At the LAK on r²SCAN geometries level, an O atom (bonded to 2 In, 1 Ga and 1 Zn; 3.47 Å from the defect) at interstitial H (charge +1; as a hydroxyl; nearest metals Zn at 2.2 Å, Ga at 2.3 Å, In at 2.4 Å, In at 2.6 Å and Zn at 2.7 Å) in amorphous InGaZnO₄ (a-InGaZnO₄) (remark: such values missed their lab check; a learned potential made the glass) shows an electric quadrupole coupling constant C_Q of the O-17 nucleus of -1.63 MHz.

At the LAK on r²SCAN geometries level, an O atom (bonded to 1 In and 2 Ga; 3.51 Å from the defect) at an O vacancy holding one H (charge -1; as H on metal; the missing O was bonded to 1 In and 2 Ga; nearest metals Ga at 1.9 Å, In at 2.5 Å, Ga at 2.7 Å, In at 3.0 Å and In at 3.6 Å) in In-Ga-Zn oxide (amorphous, 1:2:1 metal atomic ratio) (remark: such values missed their lab check; a learned potential made the glass; metals trap two of the electrons, and in HSE06 such forms are almost never as stable as charge +1; includes a lasting rearrangement of the glass) shows an electric quadrupole coupling constant C_Q of the O-17 nucleus of 5.37 MHz.

According to LAK on r²SCAN geometries, an O atom (bonded to 1 In, 2 Ga and 1 Zn; 2.80 Å from the defect) at interstitial H (charge +1; as a hydroxyl; nearest metals Zn at 2.4 Å, Zn at 2.5 Å, Ga at 2.6 Å, Zn at 2.7 Å and In at 2.7 Å) in In-Ga-Zn oxide (amorphous, 1:3:2 metal atomic ratio) (remark: such values missed their lab check; a learned potential made the glass) has an electric quadrupole coupling constant C_Q of the O-17 nucleus of 2.40 MHz.

At the LAK on r²SCAN geometries level, an O atom (bonded to 1 In and 2 Ga; 3.11 Å from the defect) at an O vacancy holding two H (charge 0; as two H on metals; the missing O was bonded to 1 In and 3 Zn; nearest metals Zn at 1.8 Å, In at 2.1 Å, Zn at 2.1 Å, Zn at 2.6 Å and Zn at 3.5 Å) in In-Ga-Zn oxide (amorphous, 1:1:2 metal atomic ratio) (remark: such values missed their lab check; a learned potential made the glass) shows an electric quadrupole coupling constant C_Q of the O-17 nucleus of -3.94 MHz.

At the r²SCAN level, an O atom (bonded to 3 Ga; 3.30 Å from the defect) at an O vacancy (charge 0; the missing O was bonded to 2 Ga; nearest metals Ga at 1.3 Å, Ga at 1.6 Å, Ga at 3.0 Å, Ga at 3.5 Å and Ga at 3.7 Å) in amorphous Ga₂O₃ (a-Ga₂O₃) (remark: such values missed their lab check; a learned potential made the glass; includes a lasting rearrangement of the glass) shows an electric quadrupole coupling constant C_Q of the O-17 nucleus of 3.73 MHz and a ηQ of 0.79.

According to r²SCAN, an O atom (bonded to 1 In and 3 Zn; 3.50 Å from the defect) at an O vacancy (charge 0; the missing O was bonded to 4 Zn; nearest metals Zn at 1.7 Å, Zn at 1.8 Å, Zn at 2.0 Å, Zn at 2.1 Å and Zn at 2.8 Å) in In-Ga-Zn oxide (amorphous, 1:1:4 metal atomic ratio) (remark: such values missed their lab check; a learned potential made the glass) has an electric quadrupole coupling constant C_Q of the O-17 nucleus of -3.29 MHz and a ηQ of 0.72.

According to LAK on r²SCAN geometries, an O atom (bonded to 4 In; 2.55 Å from the defect) at an O vacancy holding two H (charge 0; as two H on metals; the missing O was bonded to 2 In, 1 Ga and 1 Zn; nearest metals Ga at 2.2 Å, Zn at 2.2 Å, In at 2.2 Å, In at 2.3 Å and In at 3.6 Å) in In-Ga-Zn oxide (amorphous, 10:1:1 metal atomic ratio) (remark: such values missed their lab check; a learned potential made the glass) has an electric quadrupole coupling constant C_Q of the O-17 nucleus of 1.99 MHz.

According to r²SCAN, an O atom (bonded to 1 In and 2 Ga at 1.86 to 2.10 Å) in non-crystalline In-Ga oxide of metal composition In:Ga = 1:1 (quenched sample no. 3, free of defects) (remark: such values missed their lab check; a learned potential made the glass) has an electric quadrupole coupling constant C_Q of the O-17 nucleus of 4.62 MHz and a ηQ of 0.38.

According to HSE06 on r²SCAN geometries, an O atom (bonded to 1 In and 2 Ga; to 2 In and 2 Ga without the defect; 3.89 Å from the defect) at an O vacancy (charge +2; the missing O was bonded to 1 In and 3 Ga; nearest metals In at 2.0 Å, Ga at 2.2 Å, Ga at 2.4 Å, Ga at 2.8 Å and Ga at 3.3 Å) in non-crystalline In-Ga oxide of metal composition In:Ga = 1:5 (remark: such values missed their lab check; a learned potential made the glass; includes a lasting rearrangement of the glass) has an electric quadrupole coupling constant C_Q of the O-17 nucleus of 4.86 MHz.

According to r²SCAN, an O atom (bonded to 2 Ga; 3.14 Å from the defect) at an O vacancy holding one H (charge -1; as H on metal; the missing O was bonded to 3 Ga; nearest metals Ga at 1.5 Å, Ga at 1.7 Å, Ga at 1.9 Å, Ga at 3.3 Å and Ga at 3.5 Å) in amorphous Ga-Zn oxide (Ga:Zn = 5:1) (remark: such values missed their lab check; a learned potential made the glass; metals trap two of the electrons, and in HSE06 such forms are almost never as stable as charge +1; the sign means little, as η is near 1) has an electric quadrupole coupling constant C_Q of the O-17 nucleus of -5.08 MHz and a ηQ of 0.91.

According to HSE06 on r²SCAN geometries, an O atom (bonded to 2 In and 1 Ga; to 3 In and 1 Ga without the defect; 2.22 Å from the defect) at an O vacancy (charge +2; the missing O was bonded to 2 In and 1 Ga; nearest metals In at 2.2 Å, Ga at 2.7 Å, Zn at 2.7 Å, In at 2.7 Å and Zn at 3.0 Å) in In-Ga-Zn oxide (amorphous, 2:1:1 metal atomic ratio) (remark: such values missed their lab check; a learned potential made the glass) has an electric quadrupole coupling constant C_Q of the O-17 nucleus of -4.29 MHz.

According to r²SCAN, an O atom (bonded to 1 In and 3 Zn; 2.68 Å from the defect) at an O vacancy (charge 0; the missing O was bonded to 3 In; nearest metals In at 1.5 Å, In at 2.1 Å, In at 2.5 Å, Zn at 2.8 Å and Zn at 3.3 Å) in In-Ga-Zn oxide (amorphous, 4:2:3 metal atomic ratio) (remark: such values missed their lab check; a learned potential made the glass) has an electric quadrupole coupling constant C_Q of the O-17 nucleus of 0.97 MHz and a ηQ of 0.82.

According to r²SCAN, an O atom (bonded to 2 In and 1 Ga; 3.32 Å from the defect) at interstitial H (charge +1; as a hydroxyl; nearest metals Zn at 2.4 Å, In at 2.5 Å, Ga at 2.6 Å, Ga at 2.9 Å and In at 2.9 Å) in In-Ga-Zn oxide (amorphous, 3:1:2 metal atomic ratio) (remark: such values missed their lab check; a learned potential made the glass; includes a lasting rearrangement of the glass) has an electric quadrupole coupling constant C_Q of the O-17 nucleus of 4.81 MHz and a ηQ of 0.57.